Calculated properties

formula	space group	case	method	remark	surface energy [J/m²]
Ca$_6$Pt$_5$Au(001) slab	Immm, orthorhombic	slab thickness = 22.0 Å	HISS	doubtful: it includes the strain energy of another functional's geometry	0.78
Zr$_2$MoCu(110) slab	P4/mmm, tetragonal	slab thickness = 7.1 Å	DFT-PBEsol	-	2.03